DFT results

crystal & symmetry & case & theory & remark & result \\
\hline
CoNiSi4 & Pmmn, No. 59 & +3% biaxial strain parallel to (100), zero out-of-plane strain & LAK & - & density of states N(E) averaged over approximately E_F ± 0.4 eV 0.197 states/eV per atom \\
Mo2InGaO8 & Imm2, No. 44 & P = 2.5 GPa & WC & - & density of states N(E) averaged over approximately E_F ± 0.4 eV 0.367 states/eV per atom; spin polarisation of the electronic states near the Fermi level 37.03 %; largest atomic spin magnetic moment 0.999 Bohr magnetons \\
Ru2In3Pb & Fmmm, No. 69 & - & HSE03+SOC & - & density of states N(E) averaged over approximately E_F ± 0.4 eV 0.457 states/eV per atom \\
Ba4TeSI2 & Cmmm, No. 65 & - & PBEsol & - & density of states N(E) averaged over approximately E_F ± 0.4 eV 0.407 states/eV per atom; relative energy E_rel (reference: P2/m ordering) 40.72 meV/atom \\
TiPdGe & Pnma, No. 62 & +1% axial strain in the [001] direction & LAK & doubtful: the average over energy may be far from the value at the Fermi level itself, and can even change the other way & density of states N(E) averaged over approximately E_F ± 0.4 eV 0.403 states/eV per atom \\
gold monoselenide & C2/c, No. 15 & - & LAK & - & density of states N(E) averaged over approximately E_F ± 0.4 eV 0.261 states/eV per atom \\
TaTi4S7Se3 & P3m1 & on the lattice of TaSn4S7Se3 & SCAN & - & density of states N(E) averaged over approximately E_F ± 0.4 eV 0.580 states/eV per atom \\
ordered HfSe0.5S0.5 & P-3m1, No. 164 & - & PBEsol & - & density of states N(E) averaged over approximately E_F ± 0.4 eV 0.329 states/eV per atom \\
Hf4TiSe5Te5 & P3m1, No. 156 & +1.5% axial strain in the [1-100] direction & HSE06 & - & density of states N(E) averaged over approximately E_F ± 0.4 eV 0.177 states/eV per atom \\
MnCr6Al6 & Immm, No. 71 & - & r²SCAN & - & density of states N(E) averaged over approximately E_F ± 0.4 eV 0.647 states/eV per atom; largest atomic spin magnetic moment 3.844 Bohr magnetons \\
Sn2Sb2O7 & C2/m, No. 12 & - & LDA & - & density of states N(E) averaged over approximately E_F ± 0.4 eV 0.245 states/eV per atom \\
CoPdB2 & P2_1/c, No. 14 & under uniaxial strain of +2% in the [010] direction, other dimensions fixed & r²SCAN & - & density of states N(E) averaged over approximately E_F ± 0.4 eV 0.462 states/eV per atom \\
Sr3ZrFe2O9 & P4/mmm & - & r²SCAN & - & density of states N(E) averaged over approximately E_F ± 0.4 eV 0.116 states/eV per atom; spin polarisation of the electronic states near the Fermi level 43.39 %; largest atomic spin magnetic moment 3.439 Bohr magnetons \\
Zr5NbC5 & C2/m & +1.5% uniaxial strain along [001] & r2SCAN+D3(BJ)-ATM & - & density of states N(E) averaged over approximately E_F ± 0.4 eV 0.313 states/eV per atom; energy relative to the unstrained structure 3.415 meV/atom; uniaxial tensile stress (negative in compression) 5.261 GPa \\
VPtS3Se & P3m1, No. 156 & spin-paired calculation & TM & - & density of states N(E) averaged over approximately E_F ± 0.4 eV 0.459 states/eV per atom \\
La2Ag3Al & Fmmm, No. 69 & [001]–[010] shear strain: +6.75% & r2SCAN+rVV10 & - & density of states N(E) averaged over approximately E_F ± 0.4 eV 0.710 states/eV per atom; energy relative to the unstrained structure 10.09 meV/atom; shear stress component 1.996 GPa \\
TiSn2Pt2Se10 & C2/m, No. 12 & P = 3 GPa & LDA & - & density of states N(E) averaged over approximately E_F ± 0.4 eV 0.243 states/eV per atom \\
InGa5P2Bi4 & P3m1 & - & r²SCAN & - & density of states N(E) averaged over approximately E_F ± 0.4 eV 0.127 states/eV per atom \\
AgSn2Sb & R-3m, No. 166 & - & PBEsol & - & density of states N(E) averaged over approximately E_F ± 0.4 eV 0.453 states/eV per atom \\
KV2Br6 & P-31m, No. 162 & spin-paired calculation & LDA & - & density of states N(E) averaged over approximately E_F ± 0.4 eV 1.315 states/eV per atom \\
carbon ditelluride & Pa-3, No. 205 & - & rVV10 & - & density of states N(E) averaged over approximately E_F ± 0.4 eV 0.541 states/eV per atom; total energy with respect to the Ibam structure 384.2 meV/atom \\
HfZn3AlGa2 & C2/m, No. 12 & 67% unlike-species pairs, C2/m ordering & r2SCAN+SOC & - & density of states N(E) averaged over approximately E_F ± 0.4 eV 0.264 states/eV per atom \\
ordered Hf3Te0.75S0.25 & P1, No. 1 & +3.6% biaxial strain parallel to (001), zero out-of-plane strain & r²SCAN & - & density of states N(E) averaged over approximately E_F ± 0.4 eV 0.626 states/eV per atom; mean in-plane stress (negative in compression) 8.492 GPa \\
Mo3Si5C8 & P3m1, No. 156 & - & LDA & - & density of states N(E) averaged over approximately E_F ± 0.4 eV 0.363 states/eV per atom \\